DFT results

formula & symmetry & functional & cell volume per atom [Å³/atom] \\
\hline
Ge2Si11C & No. 44 & DFT-PBEsol & 18.7 \\